Calculated properties

[HSE06+SOC] AlSb/Cd0.8125Hg0.1875Se heterojunction on GaSb(110): valence band offset E_v(AlSb) − E_v(Cd0.8125Hg0.1875Se) = 0.979 eV, calculated energy gap of AlSb = 1.433 eV, calculated energy gap of Cd0.8125Hg0.1875Se = 1.038 eV
[a dielectric-dependent hybrid+SOC] KTaO3/CaHfO3 on CaHfO3(001): valence band offset E_v(KTaO3) − E_v(CaHfO3) = 0.258 eV, calculated energy gap of KTaO3 = 3.776 eV, calculated energy gap of CaHfO3 = 6.698 eV
[a dielectric-dependent hybrid+SOC] β-Al0.5In0.25Ga1.25O3/β-Al0.75Ga1.25O3 on β-Ga2O3(001) (remark: this method failed a lab check: barrier for holes): valence band offset E_v(β-Al0.5In0.25Ga1.25O3) − E_v(β-Al0.75Ga1.25O3) = 0.103 eV
[a dielectric-dependent hybrid+SOC] Ba0.5Pb0.5Zr0.25Hf0.75O3/SrHfO3 heterojunction on SrHfO3(001): valence band offset E_v(Ba0.5Pb0.5Zr0.25Hf0.75O3) − E_v(SrHfO3) = 0.892 eV, calculated energy gap of Ba0.5Pb0.5Zr0.25Hf0.75O3 = 4.187 eV, calculated energy gap of SrHfO3 = 6.437 eV
[HSE06+SOC] Sn0.09375Ge0.90625/Zn0.5Cd0.5S0.25Se0.75 heterojunction on In0.6875Al0.3125P(110): valence band offset E_v(Sn0.09375Ge0.90625) − E_v(Zn0.5Cd0.5S0.25Se0.75) = 1.617 eV, calculated energy gap of Sn0.09375Ge0.90625 = 0.298 eV, calculated energy gap of Zn0.5Cd0.5S0.25Se0.75 = 1.903 eV
[a dielectric-dependent hybrid+SOC] Ba0.5Pb0.5Hf0.25Ge0.75O3/KTaO3 heterojunction on KTaO3(001): valence band offset E_v(Ba0.5Pb0.5Hf0.25Ge0.75O3) − E_v(KTaO3) = 0.648 eV, calculated energy gap of Ba0.5Pb0.5Hf0.25Ge0.75O3 = 3.186 eV, calculated energy gap of KTaO3 = 3.775 eV
[a dielectric-dependent hybrid+SOC] Y0.5Bi0.5ScO3/SrTiO3 on BiAl0.75Y0.25O3(001): valence band offset E_v(Y0.5Bi0.5ScO3) − E_v(SrTiO3) = 1.037 eV, calculated energy gap of Y0.5Bi0.5ScO3 = 4.148 eV, calculated energy gap of SrTiO3 = 3.465 eV
[a dielectric-dependent hybrid+SOC] YInO3/Ca0.5Pb0.5ZrO3 on PbHfO3(001): valence band offset E_v(YInO3) − E_v(Ca0.5Pb0.5ZrO3) = -0.838 eV, calculated energy gap of YInO3 = 4.624 eV, calculated energy gap of Ca0.5Pb0.5ZrO3 = 4.358 eV
[HSE06+SOC] Zn0.875Hg0.125Se/Ge heterojunction on Ge(110): valence band offset E_v(Zn0.875Hg0.125Se) − E_v(Ge) = -1.248 eV, calculated energy gap of Zn0.875Hg0.125Se = 1.851 eV, calculated energy gap of Ge = 0.716 eV
[HSE06+SOC] Ge/Ga0.0625Al0.9375As heterojunction on GaAs(110): valence band offset E_v(Ge) − E_v(Ga0.0625Al0.9375As) = 1.206 eV, calculated energy gap of Ge = 0.711 eV, calculated energy gap of Ga0.0625Al0.9375As = 1.964 eV
[HSE06+SOC] Hg0.4375Cd0.5625S0.6875Se0.3125/InAs heterojunction on InAs(110): valence band offset E_v(Hg0.4375Cd0.5625S0.6875Se0.3125) − E_v(InAs) = -0.656 eV, calculated energy gap of Hg0.4375Cd0.5625S0.6875Se0.3125 = 0.898 eV, calculated energy gap of InAs = 0.300 eV
[a dielectric-dependent hybrid+SOC] SrHfO3/BaTi0.25Hf0.75O3 heterojunction on BaTi0.25Hf0.75O3(001): valence band offset E_v(SrHfO3) − E_v(BaTi0.25Hf0.75O3) = -0.302 eV, calculated energy gap of SrHfO3 = 6.382 eV, calculated energy gap of BaTi0.25Hf0.75O3 = 4.409 eV
[HSE06+SOC] GaSb/CdTe0.0625Se0.9375 heterojunction on ZnTe(110): valence band offset E_v(GaSb) − E_v(CdTe0.0625Se0.9375) = 1.357 eV, calculated energy gap of GaSb = 0.618 eV, calculated energy gap of CdTe0.0625Se0.9375 = 1.298 eV
[HSE06+SOC] AlN/In0.0625Al0.8125Ga0.125N heterojunction on AlN(10−10) (remark: this method failed a lab check: barrier for holes): valence band offset E_v(AlN) − E_v(In0.0625Al0.8125Ga0.125N) = -0.275 eV
[HSE06+SOC] Al0.75In0.25N/In0.125Al0.25Ga0.625N heterojunction on GaN(0001) (remark: this method failed a lab check: barrier for holes): valence band offset E_v(Al0.75In0.25N) − E_v(In0.125Al0.25Ga0.625N) = -0.166 eV
[HSE06+SOC] Al0.8125Ga0.1875N/In0.0625Al0.0625Ga0.875N on GaN(0001) (remark: this method failed a lab check: barrier for holes): valence band offset E_v(Al0.8125Ga0.1875N) − E_v(In0.0625Al0.0625Ga0.875N) = -0.473 eV